{"compound": "In2S3", "space_group": "P21/m", "system": "(100) surface, 12.4 Å film", "method": "DFT-HSE06", "VBM depth below vacuum [eV]": 7.55}
{"compound": "Al5P4Sb", "space_group": "I-4", "system": "neutral Al-on-Sb antisite, 40-atom cell", "method": "rMS-RPBEl", "remark": "doubtful", "calculated largest spacing between adjacent energy levels near the Fermi level [eV]": 0.452}
{"compound": "rhombohedral hafnium tin sulfide HfSnS₂", "space_group": "R3̄m", "system": "V_S⁰, 36-atom supercell, elemental reference states", "method": "AM05", "remark": "doubtful: it includes the strain energy of another functional's geometry", "E_f [eV]": 3.68}
{"compound": "ScAsS3", "space_group": "Pnma", "system": "Bi substituting for As, 1 in 8", "method": "r2SCAN+rVV10", "calculated largest spacing between adjacent energy levels near the Fermi level [eV]": 0.878, "calculated gap between the highest occupied and lowest unoccupied levels [eV]": 0.878}
{"compound": "monoclinic Ba₄Ca₅Se₃Te₆", "space_group": "C2", "method": "DFT-r2SCAN", "formation energy [eV atom⁻¹]": -2.06}
{"compound": "tetragonal TaCo₄Al₃ intermetallic", "space_group": "I4/mmm", "system": "(1 0 0) slab, 6.1 Å thick layer", "method": "EAM (force field)", "specific surface energy [J m⁻²]": 1.50}
{"compound": "Ca2SnS4", "space_group": "Pbam", "system": "(100) surface, 17.6 Å film", "method": "DFT-PBEsol", "calculated Eg [eV]": 0.40, "expt.": "bulk Ca2SnS4 (orthorhombic): band gap = 2.32 eV"}
{"compound": "cubic rubidium hexaiodopalladate(IV)", "space_group": "Fm3̄m", "system": "Ba_Rb, 1 of 8 replaced", "method": "optB88-vdW", "remark": "doubtful: it includes the strain energy of another functional's geometry", "ΔE_sub [eV]": -2.66}
{"compound": "Pt2B", "system": "(010) film, about 8 Å thick, with Au for the outermost Pt", "method": "WC", "DOS within ~0.2 eV of EF [states/eV per atom]": 0.334}
{"compound": "In3Ga3P2As4", "space_group": "C222", "method": "GW (G₀W₀@r2SCAN)", "calculated Eg [eV]": 1.05}
{"compound": "La2Rh3AuSb4", "space_group": "P-4m2", "system": "neutral Rh-on-Sb antisite (site 3 of 3), 30-atom cell", "method": "r2SCAN+SOC", "DOS within ~0.4 eV of EF [states/eV per atom]": 0.564}
{"compound": "orthorhombic C₆Si₅W", "space_group": "Pmm2", "system": "V_C⁰ (site 2 of 4), 48-atom supercell, elemental reference states", "method": "r2SCAN+SOC", "remark": "doubtful: it includes the strain energy of another functional's geometry", "E_f [eV]": 4.16}
{"compound": "triclinic chromium nickel sulfide Cr₅NiS₈(1 0 0) surface", "space_group": "P1̄", "system": "10.1 Å thick layer", "method": "DFT-PBEsol", "remark": "not the ground state", "specific surface energy [J m⁻²]": 0.34}
{"compound": "BaZrAs2O8", "space_group": "C2/m", "system": "Ge substituting for As, 1 in 8", "method": "DFT (LDA)", "calculated largest spacing between adjacent energy levels near the Fermi level [eV]": 3.408, "calculated gap between the highest occupied and lowest unoccupied levels [eV]": 0.266}
{"compound": "I", "space_group": "Cmcm", "system": "neutral I interstitial, 32-atom cell", "method": "rVV10", "remark": "doubtful: it relaxed to a cell whose proportions differ from the given one's by over 8%", "calculated gap between the highest occupied and lowest unoccupied levels [eV]": 0.000}
{"compound": "orthorhombic Ti₅TaCo₆ intermetallic", "space_group": "Cmmm", "system": "(0 1 0) slab, 18.8 Å thick layer", "method": "DFT-PBEsol", "DOS within ~0.2 eV of EF [states/eV per atom]": 1.085, "spin polarization near EF [%]": 10.72, "highest spin moment of any atom [Bohr magnetons]": 0.797}
{"compound": "orthorhombic ordered AlP₀.₅As₀.₅", "space_group": "C222", "system": "Si_As (site 1 of 2), 1 of 12 replaced", "method": "MACE-MPA-0 (machine-learned potential)", "ΔE_sub [eV]": 1.69}
{"compound": "orthorhombic hafnium nickel silicide HfNiSi₃(1 0 0) surface", "space_group": "Cmmm", "system": "7.7 Å thick layer", "method": "r2SCAN+rVV10+SOC", "work function [eV]": 4.63}
{"compound": "monoclinic magnesium nickel bromide Mg₂NiBr₆", "space_group": "C2/m", "system": "Te_Br (next to 2 Mg and 1 Ni), 1 of 18 replaced", "method": "DFT (LDA)", "cell spin magnetic moment [Bohr magnetons]": 5, "highest spin moment of any atom [Bohr magnetons]": 1.326}
{"compound": "tetragonal Ti₂CuSn intermetallic", "space_group": "P4/mmm", "system": "Pd_Cu, 1 of 8 replaced", "method": "r2SCAN+SOC", "remark": "doubtful: it includes the strain energy of another functional's geometry", "ΔE_sub [eV]": -0.83}
{"compound": "La4Ir3Ga", "space_group": "Pmm2", "system": "Fe substituting for Ir (site 2 of 3), 1 in 12", "method": "DFT-r2SCAN", "ΔE_sub [eV]": 1.85}
{"compound": "C14 Ru₂Y(101̄0) surface", "system": "13.5 Å thick layer", "method": "DFT-r2SCAN", "work function [eV]": 3.00}
{"compound": "tetragonal strontium titanium palladium arsenide Sr₂TiPd₃As₄", "space_group": "P4̄m2", "system": "Ba_Sr, dopant: Ba, 25%", "method": "WC", "DOS within ~0.4 eV of EF [states/eV per atom]": 0.503}
{"compound": "monoclinic Pd₂Au₈Ag intermetallic", "space_group": "C2/m", "method": "DFT-HSE06", "calculated Eg [eV]": 0.00}
{"compound": "cubic ZrCu₂Zn intermetallic", "space_group": "Fm3̄m", "system": "(1 1 0) slab, 4.3 Å thick layer", "method": "MS1", "work function [eV]": 4.07}
{"compound": "orthorhombic AsCo₂LaN(1 0 0) surface", "space_group": "Cmcm", "system": "5.6 Å thick layer", "method": "r2SCAN+rVV10", "DOS within ~0.2 eV of EF [states/eV per atom]": 0.508, "spin polarization near EF [%]": -12.13, "highest spin moment of any atom [Bohr magnetons]": 1.263}
{"compound": "PtAl4Ga", "space_group": "P4/mmm", "method": "DFT-HSE06", "average volume per atom [Å3/atom]": 17.7}
{"compound": "AlB7Sb8", "space_group": "Imm2", "method": "HSEsol", "effective mass of electrons [m_e]": 0.23}
{"compound": "tetragonal vanadium ruthenium silicide VRu₂Si", "space_group": "P4/mmm", "method": "optB88-vdW", "highest spin moment of any atom [Bohr magnetons]": 0.773}
{"compound": "rhombohedral titanium tungsten aluminum carbide Ti₄WAl₂C₃", "space_group": "R3m", "system": "W_Ti⁰ (site 3 of 4), 40-atom supercell, elemental reference states", "method": "SevenNet-l3i5 (machine-learned potential)", "E_f [eV]": 0.66}
{"compound": "orthorhombic HfIr₆Ga₅ intermetallic", "space_group": "Immm", "system": "Ir_Ga⁰ (next to 4 Ga, 2 Hf and 8 Ir), simulation box of 24 atoms", "method": "DFT-HSE06", "DOS within ~0.4 eV of EF [states/eV per atom]": 0.246}
{"compound": "monoclinic BrHNa₂O", "space_group": "P2₁/m", "system": "V_H⁰, simulation box of 30 atoms", "method": "DFT-HSE06", "calculated gap between the highest occupied and lowest unoccupied levels [eV]": 3.002, "cell spin magnetic moment [Bohr magnetons]": 1, "highest spin moment of any atom [Bohr magnetons]": 0.902}